Simulation summary

[r2SCAN ΔSCF] Si, oxygen–sulfur complex (O_i–S_Si), charge 0, atom: O with 2 Si at 1.65 to 1.70 Å, part of the defect (remark: such values missed their lab check; one k-point can split like atoms by about 0.3 eV): core-level O 1s binding-energy shift (relative to interstitial O at charge 0) = -0.19 eV, initial-state part of the O 1s shift (relative to interstitial O at charge 0) = 0.13 eV, final-state (screening) part of the O 1s shift (relative to interstitial O at charge 0) = -0.32 eV
[HSE06 ΔSCF on r2SCAN geometries] In-Ga-Zn oxide (amorphous, 2:1:1 metal atomic ratio), O atom (neighbours Ga at 1.92 Å (which has 5 O), In at 2.02 Å (5 O), In at 2.03 Å (6 O); 3.75 Å from the defect) at an O vacancy (charge 0; the missing O was bonded to 2 In, 1 Ga and 1 Zn; nearest metals Zn at 1.4 Å, In at 2.3 Å, In at 2.4 Å, Ga at 2.4 Å and Zn at 3.5 Å) (remark: not checked against measurements; a learned potential made the glass; it may ionize in a larger cell): core-level O 1s binding-energy shift (relative to its element's mean in the defect-free film) = -0.47 eV
[r2SCAN ΔSCF] ZnGaInO4 in P2/m, #10, vacancy–silicon complex (V_Zn–Si_Ga), Ga and Zn ordered in rows, charge -1, atom: O with 1 Si at 1.65 Å and 2 Zn at 2.00 to 2.04 Å, 1.6 Å from the defect (remark: such values missed their lab check): core-level O 1s binding-energy shift (relative to the same site in the perfect crystal) = 0.33 eV, core-level O 1s binding-energy shift (relative to the mean over O's sites in the perfect crystal) = 0.40 eV, initial-state part of the O 1s shift (relative to the same site in the perfect crystal) = -0.10 eV, final-state (screening) part of the O 1s shift (relative to the same site in the perfect crystal) = 0.43 eV
[r2SCAN ΔSCF on r2SCAN+rVV10 geometries] OH-terminated m-HfO2(-111) (terminal OH: 2.3 nm⁻², bridging OH: 2.3 nm⁻²), O atom (in CH3O3S; bonded to S, and to Hf of the surface; one of 2 alike) of the adsorbed product of the step OH* + MeSO3H → O3SMe* + H2O, surface coverage 0.76 nm⁻² (remark: not checked against measurements; the product may have lower forms): core-level O 1s binding-energy shift (relative to O bonded to S in gaseous MeSO3H) = -0.93 eV, initial-state part of the O 1s shift (relative to O bonded to S in gaseous MeSO3H) = 0.68 eV, final-state (screening) part of the O 1s shift (relative to O bonded to S in gaseous MeSO3H) = -1.61 eV
[PBEsol ΔSCF on r2SCAN geometries] alpha-quartz SiO2, magnesium–fluorine complex (Mg_Si–F_O), charge -1, atom: O with 1 Si at 1.56 Å and 1 Mg at 1.86 Å, 1.9 Å from the defect (remark: such values missed their lab check): core-level O 1s binding-energy shift (relative to the perfect crystal) = -3.19 eV
[r2SCAN ΔSCF] In-Ga-Zn oxide (amorphous, 3:1:1 metal atomic ratio), O atom (of a hydroxyl; neighbours Ga at 2.04 Å (which has 5 O), In at 2.28 Å (5 O), In at 2.34 Å (6 O); H at 0.979 Å; 0.98 Å from the defect) at interstitial H (charge +1; as a hydroxyl; nearest metals Ga at 2.5 Å, Zn at 2.6 Å, In at 2.7 Å, In at 2.9 Å and In at 3.1 Å) (remark: a learned potential made the glass; without the cell's charged background, about 0.2 eV higher per unit of positive charge): core-level O 1s binding-energy shift (relative to its element's mean in the defect-free film) = 2.02 eV
[HSE06 ΔSCF] SiO2 on Si0.75Ge0.25(110) biaxially strained to the Si lattice constant, O atom (bonded to 2 Si at 1.61 to 1.64 Å with an angle of 137°; 2.6 Å from the defect's centre; 5.4 Å into the amorphous SiO2 from the interface) at an O vacancy (charge 0; 4.7 Å into the amorphous SiO2 from the interface) in a stack (remark: atoms' shifts narrowly missed their lab check; one small model of the interface): core-level O 1s binding-energy shift (relative to the mean line inside the amorphous SiO2 without the defect) = -0.11 eV
[r2SCAN ΔSCF] amorphous In-Ga-Zn oxide (In:Ga:Zn = 1:2:1), O atom (neighbours Ga at 1.85 Å (which has 4 O), Ga at 1.86 Å (4 O), Ga at 1.88 Å (5 O); 2.97 Å from the defect) at an O vacancy holding one H (charge +1; as H on metal; the missing O was bonded to 3 Ga; nearest metals Ga at 1.9 Å, Ga at 2.3 Å, Ga at 2.3 Å, Zn at 2.5 Å and Ga at 3.4 Å) (remark: not checked against measurements; a learned potential made the glass; without the cell's charged background, about 0.2 eV higher per unit of positive charge): core-level O 1s binding-energy shift (relative to its element's mean in the defect-free film) = 0.37 eV
[PBEsol ΔSCF on HSE06 geometries] SiO2 on Si(001), O atom (bonded to 1 Si at 1.55 Å; 2.9 Å from the defect's centre; 3.7 Å into the amorphous SiO2 from the interface) at a Si dangling bond (backed by three O) with added O (charge -1; 3.0 Å into the amorphous SiO2 from the interface) in a stack (remark: atoms' shifts narrowly missed their lab check; one small model of the interface; a bond of the stack has broken): core-level O 1s binding-energy shift (relative to the mean line inside the amorphous SiO2 without the defect) = -4.03 eV, initial-state part of the O 1s shift (relative to the mean line inside the amorphous SiO2 without the defect) = -3.48 eV, final-state (screening) part of the O 1s shift (relative to the mean line inside the amorphous SiO2 without the defect) = -0.55 eV
[HSE06 ΔSCF on r2SCAN+rVV10 geometries] a-Si3N4 surface at coverages of 4.3 nm⁻² for NH2 and 4.3 nm⁻² for NH, O atom (bonded to Ru, and to Si of the surface) of intact adsorbed RuO4, surface coverage 0.86 nm⁻² (remark: not checked against measurements; one small patch, and a learned potential made the glass; the surface is metastable, as it has a lower form; a bond of the surface opens; less sure, as electrons probably drifted into a level that the hole pulls down): core-level O 1s binding-energy shift (relative to O bonded to Ru in gaseous RuO4) = -4.65 eV
[r2SCAN ΔSCF] amorphous In-Ga-Zn oxide (In:Ga:Zn = 1:1:2), O atom (neighbours Zn at 1.88 Å (which has 4 O), Zn at 1.94 Å (4 O), Zn at 2.00 Å (4 O); 1.52 Å from the defect) at an O vacancy holding one H (charge -1; as H on metal; the missing O was bonded to 1 Ga and 2 Zn; nearest metals Zn at 1.6 Å, Zn at 1.9 Å, Ga at 2.0 Å, Zn at 2.9 Å and Ga at 3.3 Å) (remark: not checked against measurements; a learned potential made the glass; it may ionize in a larger cell; metals trap two of the electrons, and in HSE06 such forms are almost never as stable as charge +1; without the cell's charged background, about 0.2 eV higher per unit of positive charge): core-level O 1s binding-energy shift (relative to its element's mean in the defect-free film) = -1.36 eV
[PBEsol ΔSCF on r2SCAN+rVV10 geometries] Ir(111), with a quarter layer of O in fcc hollows (2×2), O atom (bonded to H and C, and to Ir of the surface) of intact adsorbed CF3COOH, coverage 0.98 per nm² (remark: not checked against measurements; at best metastable, as a reacted form is lower; a bond of the surface opens): core-level O 1s binding-energy shift (relative to O bonded to H and C in gaseous CF3COOH, after adding the adsorbate-free surface's work function) = -4.03 eV
[r2SCAN ΔSCF on r2SCAN+rVV10 geometries] hydroxylated hexagonal La2O3(0001) with a surface OH concentration of 10.0 × 10¹⁴ cm⁻², surface O atom (bonded to 4 La; 2.4 Å below the surface's top heavy atom; one of 5 alike) (remark: its lab check passed, but had no case like this; one of several forms of this termination; the surface is metastable, as it has a lower form; the substrate's O line converged slowly; a little less sure, as it converged slowly): core-level O 1s binding-energy shift (relative to the substrate's own line) = 0.08 eV, final-state (screening) part of the O 1s shift (relative to the substrate's own line) = 0.21 eV
[PBEsol ΔSCF on HSE06 geometries] HfO2/SiO2/Si(110), O atom (bonded to 1 Si at 1.61 Å and 1 Hf at 1.96 Å with an angle of 133°; 0.8 Å into the amorphous SiO2 from the SiO2/HfO2 interface nearest the channel's lower face) in a stack (remark: atoms' shifts narrowly missed their lab check; one small model of the interface): core-level O 1s binding-energy shift (relative to the mean line inside the amorphous SiO2 on the channel's upper face) = -1.17 eV, initial-state part of the O 1s shift (relative to the mean line inside the amorphous SiO2 on the channel's upper face) = -0.72 eV, final-state (screening) part of the O 1s shift (relative to the mean line inside the amorphous SiO2 on the channel's upper face) = -0.45 eV
[LAK ΔSCF on r2SCAN geometries] In-Ga-Zn oxide (amorphous, 10:1:1 metal atomic ratio), O atom (neighbours In at 2.06 Å (which has 4 O), In at 2.20 Å (6 O), In at 2.20 Å (6 O), In at 2.42 Å (5 O); 2.83 Å from the defect) at an O vacancy (charge 0; the missing O was bonded to 2 In and 1 Ga; nearest metals Ga at 1.8 Å, In at 2.1 Å, In at 2.6 Å, In at 3.1 Å and In at 3.2 Å) (remark: not checked against measurements; a learned potential made the glass; it may ionize in a larger cell): core-level O 1s binding-energy shift (relative to its element's mean in the defect-free film) = 0.44 eV
[HSE06 ΔSCF] a-Al2O3 on a-InGaZnO4, O atom (bonded to 3 Al at 1.78 to 1.84 Å; 2.4 Å from the defect's centre; 5.3 Å into the amorphous Al2O3 from the interface) at an O vacancy (charge 0; 5.1 Å into the amorphous Al2O3 from the interface) in a stack (remark: atoms' shifts narrowly missed their lab check; one small model of the interface; the band offset between the layers probably has the wrong sign): core-level O 1s binding-energy shift (relative to the mean line inside the amorphous InGaZnO4 without the defect) = 0.54 eV